First-principles data

[r2SCAN meta-GGA] defect complex V_O + 2 F near the heterointerface of an amorphous HfO2 film on amorphous SiO2, distance from interface 1 into the amorphous SiO2: 0.8 Å (remark: one site in one model; not checked against measurements): binding energy relative to 2 separated F interstitials 4.8 Å deep in amorphous SiO2 (positive for binding), with the Fermi level at the a-HfO2 midgap = 4.13 eV, dissociation energy into 2 separate interstitial F atoms 4.8 Å into amorphous SiO2 (positive if bound), Fermi level at the conduction band minimum of amorphous HfO2 = -0.31 eV